Calculated properties

When trigonal Ca2Ga2O2Se3 [No. 164] is calculated with r2SCAN+rVV10, the electron effective mass for density of states calculations is 0.25 m0, the electron effective mass in the lightest direction is 0.15 m0, the heaviest principal electron mass is 0.93 m0, the splitting between the lowest and next conduction bands at the conduction band minimum is 0.58 eV, the valence-band DOS effective mass is 2.77 m0 and the smallest principal effective mass of holes is 0.81 m0.
When BaTeO3 [P21/m] is calculated with r²SCAN, the electron effective mass for density of states calculations is 4.35 m0, the electron effective mass in the lightest direction is 1.44 m0, the heaviest principal electron mass is 10.61 m0, the splitting between the lowest and next conduction bands at the conduction band minimum is 1.25 eV, the valence-band DOS effective mass is 5.30 m0 and the smallest principal effective mass of holes is 0.64 m0.
When CsMnBi [P4/nmm] is calculated with r2SCAN+rVV10, the electron effective mass for density of states calculations is 0.53 m0, the electron effective mass in the lightest direction is 0.33 m0, the heaviest principal electron mass is 1.27 m0, the splitting between the lowest and next conduction bands at the conduction band minimum is 0.04 eV, the valence-band DOS effective mass is 2.15 m0 and the smallest principal effective mass of holes is 0.50 m0.
When monoclinic PdZr2S4 [No. 8] is calculated with r²SCAN, the electron effective mass for density of states calculations is 1.13 m0, the electron effective mass in the lightest direction is 0.78 m0, the heaviest principal electron mass is 0.93 m0, the splitting between the lowest and next conduction bands at the conduction band minimum is 0.61 eV, the valence-band DOS effective mass is 1.22 m0 and the smallest principal effective mass of holes is 0.51 m0.